First-principles data

the AlTeI (20-1) surface [#14] was studied in r²SCAN+rVV10, where its surface energy equals 0.19 J/m2.

the Zn2Sn2As3N (100) surface [#5] was studied in DFT (r2SCAN), where its surface energy equals 0.69 J/m2.

Within DFT (r2SCAN), the (110) surface of BeTe [F-43m] is found to have a surface energy of 0.45 J/m2.

The (111) surface of Pb4Sn11TaTe16 [Cm] was studied in r²SCAN+rVV10, where its surface energy equals 0.37 J/m2.